First-principles data

compound; case; functional; remark; result
elementary step Si₂H₆_ad → 2 SiH₃_ad on Mo(110) with a F precoverage of 7.1 × 10¹⁴ atoms/cm²; 1.12 nm² cell; harmonic transition-state theory on r²SCAN+rVV10//rev-vdW-DF2; "the same calculation in rev-vdW-DF2 missed its lab check on clean surfaces' barriers; the layer rearranges into a higher form than its reference, and a lower one may exist; an adsorbate has partly split; an adsorbed state may be short-lived; it may split as it lands; further bonds break past the saddle"; "log10 of the rate constant of the forward reaction in s⁻¹ at 200 °C 8.8; log10 of the rate constant of the forward reaction in s⁻¹ at 300 °C 9.5; log10 of the rate constant of the forward reaction in s⁻¹ at 400 °C 10.0"
the reaction RuCl2(CO)3* + Zn* → RuCl(CO)3* + ZnCl* on Ru(0001); -; harmonic transition-state theory on rev-vdW-DF2; "this method missed its lab check on barriers; only an estimate, as no saddle converged"; "common logarithm of the rate constant of the forward reaction in s⁻¹ per site, at 200 °C and unit coverages 8.0; common logarithm of the rate constant of the forward reaction in s⁻¹ per site, at 300 °C and unit coverages 8.8; common logarithm of the rate constant of the forward reaction in s⁻¹ per site, at 400 °C and unit coverages 9.4; log10 of the reverse rate coefficient in s⁻¹ per surface site at 300 °C, for unit coverages of the reacting species 7.1"
elementary step CH₃* → CH₂* + H* over Rh(111) in the presence of 7.9 preadsorbed CH₃ species per nm²; 1.01 nm² cell; harmonic transition-state theory on rev-vdW-DF2; "this method missed its lab check on clean surfaces' barriers; the layer rearranges into a higher form than its reference, and a lower one may exist; the search may have missed a lower arrangement of the layer"; "log10 of the rate constant of the forward reaction in s⁻¹ at 200 °C 9.4; log10 of the rate constant of the forward reaction in s⁻¹ at 300 °C 10.0; log10 of the rate constant of the forward reaction in s⁻¹ at 400 °C 10.5; log10 of the reverse rate coefficient in s⁻¹ per surface site at 300 °C, for unit coverages of the reacting species 10.5"